DFT results

PBEsol on r2SCAN+rVV10 geometries predicts that a freestanding polar orthorhombic (Pmn2_1) HfO2 (110) slab with 5 cation layers (indexed on a 3.4 × 5.1 × 3.8 Å cell, with 1 HF taken up on each face per 47 Å² cell) (remark: not checked against measurements) has a specific surface energy (mean of both faces, relative to the crystal and free HF at 0 K) of 0.61 J/m², a relative energy (references: bulk monoclinic P21/c and free HF, 0 K) of 293.1 meV per cation, a ΔE_bulk of the parent phase relative to the m-phase (P21/c) of 115.1 meV per cation and a mean HF uptake energy per molecule, relative to the adsorbate-free film (negative if downhill) of -2.112 eV.